r²SCAN gives monoclinic NbTi2AgTe6 [C2/m, no. 12] a density of 6.32 g/cm³, an energy above competing phases of 70 meV/atom, a cohesive energy of 3.82 eV/atom and a states at Fermi level of 0.34 per eV per atom. r2SCAN+U gives orthorhombic CuBa2O3 [Immm, no. 71] a density of 6.27 g/cm³ and an energy above competing phases of -24 meV/atom. r²SCAN gives tetragonal Al2ZrSi [I-4m2, no. 119] a density of 4.38 g/cm³, an energy above competing phases of 52 meV/atom, a cohesive energy of 4.85 eV/atom and a states at Fermi level of 0.21 per eV per atom. r²SCAN gives Ti14Sn2O3 [C2/m] a density of 5.50 g/cm³, an energy above competing phases of 17 meV/atom, a cohesive energy of 5.33 eV/atom and a states at Fermi level of 0.57 per eV per atom. r²SCAN gives monoclinic Hf2CdCaO6 [P2_1/m, no. 11] a density of 8.00 g/cm³, an energy above competing phases of 6 meV/atom and a cohesive energy of 6.50 eV/atom. r²SCAN predicts that ZrCo2Si2 [I4/mmm] has a density of 6.63 g/cm³, an energy above competing phases of -51 meV/atom, a cohesive energy of 5.64 eV/atom and a states at Fermi level of 0.41 per eV per atom. GGA-PBEsol gives orthorhombic NiCoTa2B2 [Pmc2_1, no. 26] a density of 12.98 g/cm³, an energy above competing phases of 4 meV/atom and a states at Fermi level of 0.55 per eV per atom. r²SCAN predicts that orthorhombic GaZn2CuO4 [Pmn2_1, no. 31] has a density of 5.76 g/cm³, an energy above competing phases of 102 meV/atom and a cohesive energy of 4.12 eV/atom.